Simulation summary

InGaZnO4 (R3m) with Hf on 25% of the In sites (3.1×10²¹ cm⁻³), crystal with Ga and Zn in separate layers, periodic array of neutral dopants, at the undoped r2SCAN lattice, no spin-orbit coupling; LAK on r²SCAN geometries (remark: not checked against measurements); height of the Fermi level above the conduction band bottom 1.810 eV
GaN (P63mc) with Ge on 6.25% of the Ga sites (2.7×10²¹ cm⁻³), periodic array of neutral dopants, at the undoped r2SCAN lattice, no spin-orbit coupling; r2SCAN (remark: not checked against measurements); penetration of the Fermi level into the conduction band of the impurity-free host with as many electrons in a uniform positive background 1.897 eV